trigonal B₆PSb₅ (P3m1) / HSE06@PBE / calculated smallest direct gap 1.268 eV
Pb2SSe, sheet, +1% uniaxial strain along a shortest lattice vector / HSEsol / calculated smallest direct gap 1.738 eV
monoclinic TiSi₂O₆ (C2), biaxial ε∥ = -0.5%, (100) plane / DFT-HSE06 / calculated smallest direct gap 6.088 eV
hexagonal YInH₆O₆ (P6̄) / LAK / calculated smallest direct gap 3.538 eV